Calculated properties

At the ωB97M-V//ωB97X-D3(BJ) level, gaseous WO2Cl (name: chlorodioxotungsten) shows a W 5d contribution to the hole orbital after ionisation without geometry relaxation of 57 %, a W 6s contribution to the hole orbital after ionisation without geometry relaxation of 27 %, an O 2p contribution to the hole orbital after ionisation without geometry relaxation of 11 % and a root-mean-square radius of the orbital emptied on vertical ionisation of 1.4 Å.
According to ωB97M-V//ωB97X-D3(BJ), gaseous WO2H (name: hydridodioxotungsten) has a W 5d contribution to the hole orbital after ionisation without geometry relaxation of 56 %, a W 6s contribution to the hole orbital after ionisation without geometry relaxation of 21 %, an O 2p contribution to the hole orbital after ionisation without geometry relaxation of 15 %, a residual weight of the vertically ionized orbital after projecting out the occupied free-atom shells of 6 % and a root-mean-square radius of the orbital emptied on vertical ionisation of 1.4 Å.
According to ωB97M-V//ωB97X-D3(BJ), gaseous WF4Cl (name: chlorotetrafluorotungsten) has a W 5d contribution to the hole orbital after ionisation without geometry relaxation of 63 %, a F 2p contribution to the hole orbital after ionisation without geometry relaxation of 20 %, a Cl 3p contribution to the hole orbital after ionisation without geometry relaxation of 11 %, a residual weight of the vertically ionized orbital after projecting out the occupied free-atom shells of 5 % and a root-mean-square radius of the orbital emptied on vertical ionisation of 1.5 Å.
At the ωB97M-V//ωB97X-D3(BJ) level, gaseous W(PF3)2 (name: bis(trifluorophosphine)tungsten) shows a W 5d contribution to the hole orbital after ionisation without geometry relaxation of 76 %, a P 3p contribution to the hole orbital after ionisation without geometry relaxation of 12 %, a F 2p contribution to the hole orbital after ionisation without geometry relaxation of 6 %, a residual weight of the vertically ionized orbital after projecting out the occupied free-atom shells of 4 % and a root-mean-square radius of the orbital emptied on vertical ionisation of 1.6 Å.
At the ωB97M-V//ωB97X-D3(BJ) level, gaseous W(O)H2 (name: dihydridooxotungsten) shows a W 5d contribution to the hole orbital after ionisation without geometry relaxation of 99 % and a root-mean-square radius of the orbital emptied on vertical ionisation of 1.2 Å.